Computed values

## Nb3Si2 (P4/mbm)
DFT (r2SCAN) results
width of the photon-energy interval showing hyperbolic behaviour: 0.00 eV
C*: 5
L* value: 77
CIELAB red–green component: 2
color coordinate b*: 4
minimum principal-axis plasma energy ħω_p,min: 3.04 eV

## PdTeSe (P-3m1)
r2SCAN+rVV10 results
width of the photon-energy interval showing hyperbolic behaviour: 0.00 eV
C*: 2
L* value: 90
CIELAB red–green component: -1
color coordinate b*: 2
minimum principal-axis plasma energy ħω_p,min: 4.82 eV

## ZnBaGe (P63/mmc)
DFT (r2SCAN) results
width of the photon-energy interval showing hyperbolic behaviour: 0.00 eV
C*: 9
L* value: 69
CIELAB red–green component: 7
color coordinate b*: 6
minimum principal-axis plasma energy ħω_p,min: 1.14 eV

## Ga4BaB5 (P4/mmm)
DFT (r2SCAN) results
width of the photon-energy interval showing hyperbolic behaviour: 0.05 eV
C*: 5
L* value: 92
CIELAB red–green component: 0.00
color coordinate b*: 5
minimum principal-axis plasma energy ħω_p,min: 0.93 eV

## Pd6SnTe2 (I4mm)
DFT (r2SCAN) results
width of the photon-energy interval showing hyperbolic behaviour: 0.00 eV
C*: 4
L* value: 83
CIELAB red–green component: 0.00
color coordinate b*: 4
minimum principal-axis plasma energy ħω_p,min: 1.82 eV

## AlNb2LuC2 (P63/mmc)
DFT (r2SCAN) results
width of the photon-energy interval showing hyperbolic behaviour: 0.06 eV
C*: 8
L* value: 75
CIELAB red–green component: 2
color coordinate b*: 7
minimum principal-axis plasma energy ħω_p,min: 2.35 eV

## 1T-NbTe2 (P-3m1)
r2SCAN+rVV10 results
width of the photon-energy interval showing hyperbolic behaviour: 0.00 eV
C*: 5
L* value: 66
CIELAB red–green component: 4
color coordinate b*: 2
minimum principal-axis plasma energy ħω_p,min: 2.48 eV

## Th2CSb (R-3m)
DFT (r2SCAN) results
width of the photon-energy interval showing hyperbolic behaviour: 0.27 eV
C*: 13
L* value: 68
CIELAB red–green component: 13
color coordinate b*: 3
minimum principal-axis plasma energy ħω_p,min: 1.36 eV

## Li2NiSn (F-43m)
DFT (r2SCAN) results
width of the photon-energy interval showing hyperbolic behaviour: 0.00 eV
C*: 13
L* value: 73
CIELAB red–green component: 12
color coordinate b*: 3
minimum principal-axis plasma energy ħω_p,min: 6.57 eV

## In2Te (P-3m1)
r2SCAN+rVV10 results
width of the photon-energy interval showing hyperbolic behaviour: 0.37 eV
C*: 7
L* value: 66
CIELAB red–green component: -2
color coordinate b*: -7
minimum principal-axis plasma energy ħω_p,min: 1.55 eV

## NbAs (I41md)
DFT (r2SCAN) results
width of the photon-energy interval showing hyperbolic behaviour: 0.00 eV
C*: 3
L* value: 75
CIELAB red–green component: 2
color coordinate b*: 3
solar-weighted absorptance of a planar surface: 49 %

## ZrGeSb (Pnma)
DFT (r2SCAN) results
width of the photon-energy interval showing hyperbolic behaviour: 0.00 eV
C*: 5
L* value: 74
CIELAB red–green component: -1
color coordinate b*: -5
minimum principal-axis plasma energy ħω_p,min: 2.13 eV

## AuNiSr4 (Pmc21)
DFT (r2SCAN) results
width of the photon-energy interval showing hyperbolic behaviour: 0.00 eV
C*: 12
L* value: 84
CIELAB red–green component: -2
color coordinate b*: 11
minimum principal-axis plasma energy ħω_p,min: 2.06 eV

## CdPo (F-43m)
r2SCAN+rVV10 results
width of the photon-energy interval showing hyperbolic behaviour: 0.00 eV
C*: 7
L* value: 68
CIELAB red–green component: -6
color coordinate b*: 4
solar-weighted absorptance of a planar surface: 68 %

## HgLi9 (R-3m)
DFT (r2SCAN) results
width of the photon-energy interval showing hyperbolic behaviour: 0.00 eV
C*: 3
L* value: 96
CIELAB red–green component: -2
color coordinate b*: 3
minimum principal-axis plasma energy ħω_p,min: 5.43 eV

## SnMg2Li (I4/mmm)
DFT (r2SCAN) results
width of the photon-energy interval showing hyperbolic behaviour: 0.00 eV
C*: 8
L* value: 83
CIELAB red–green component: -4
color coordinate b*: -7
minimum principal-axis plasma energy ħω_p,min: 4.21 eV